First-principles data

- C16H17O2N (P21): r²SCAN+D4 mean atomic volume 8.4 A^3/atom
- NbGe2 (P6_222): revTPSS mean atomic volume 15.8 A^3/atom
- RbBaSbO4 (P2_12_12_1): r2SCAN meta-GGA mean atomic volume 19.3 A^3/atom
- Sc3ReC4 (Immm): r2SCAN meta-GGA mean atomic volume 11.6 A^3/atom